Crystal; Space group; Case; Functional; Result; lab value
C2H7N3O2; P-1, triclinic; external pressure of 2 GPa; r²SCAN+D3(BJ); electron effective mass 2.90 electron masses; -
Be2SrNa2F8; R-3m, rhombohedral; -; HSE06; electron effective mass 0.56 electron masses; -
Co2B; I4/mcm, tetragonal; -; PBEsol; calculated band gap 0.0 eV; band gap 0 eV (a metal, no gap)
Al2FeV3C2; P3m1, trigonal; -; SCAN+rVV10; magnetic moment 0.2 μB per atom; -
SnAg2Mg; P4/mmm, tetragonal; -; HSE06; density of states within about 0.2 eV of the Fermi level 0.256 states/eV per atom; -
CoFeTaTi; F-43m, cubic; -; EAM (force field); "shear modulus (Hill average) 44.15 GPa; Young's modulus (Hill average) 121.4 GPa; elastic constant C11 180.2 GPa; elastic constant C12 152.4 GPa; elastic constant C44 90.86 GPa; Poisson's ratio (Hill average) 0.375"; -
Nb2SnCaO8; I-4m2, tetragonal; -; PBEsol; electron effective mass 0.85 electron masses; -
PuPd3C; Pm-3m; -; r2SCAN; magnetic moment 1.0 μB per atom; -
Zn2MgCl6; C2/m, monoclinic; -; r2SCAN; calculated band gap 5.1 eV; -
CoAl3; P63/mmc; +0.75% uniaxial strain along [0001]; PBEsol+DMFT; "largest lasting moment of a d shell in the paramagnet 0.021 μB; largest instantaneous moment of a d shell 1.312 μB; mass enhancement of the quasiparticles 1.116"; -
BaAl2PbO6; R-3; -; HSE06; "calculated smallest direct gap 4.557 eV; hole mass (harmonic mean over directions) 1.508 m_e"; -
ordered Hg0.25Mg0.75Se0.5Te0.5; R3m, rhombohedral; -; LDA; hole mass (harmonic mean over directions) 0.216 m_e; -